Q: What does r²SCAN give for ordered Sn0.5Si0.5O2 (P2, No. 3)?
A: The mean atomic volume is 17.3 Å^3/atom.

Q: What does PBE+D3(BJ) give for SnPtSe4 (P2/m)?
A: The mean atomic volume is 22.4 Å^3/atom.

Task: estimate the PBE+U result for KAg2CoO3 (Pnma, No. 62).
Answer: mean atomic volume 18.6 Å^3/atom

Q: What does r²SCAN give for ordered Mg0.5Cd0.5GeO2 (P4mm, No. 99)?
A: The mean atomic volume is 15.0 Å^3/atom.

Q: What does r²SCAN give for ZrW2NbC4 (Pmm2, No. 25) (at 5 GPa)?
A: The electronic DOS in a window of about ±0.2 eV centered on the Fermi energy is 0.532 states/eV per atom.

Task: estimate the r²SCAN result for ordered Cd0.5Zn0.5Se0.5Te0.5 (Pmm2, No. 25) (remark: without LO-TO splitting).
Answer: highest Γ-point phonon frequency 180 1/cm

Q: What does GGA-PBEsol give for a two-dimensional (2D) nanosheet of SnZnTe2 (-1.5% biaxial strain in its plane)?
A: The conduction-band effective mass is 0.30 m_e.

Task: estimate the GGA-PBEsol result for AgSn (R-3m, No. 166).
Answer: electronic DOS in a window of about ±0.2 eV centered on the Fermi energy 0.330 states/eV per atom and total-energy difference E − E_P3m1 -48.33 meV per atom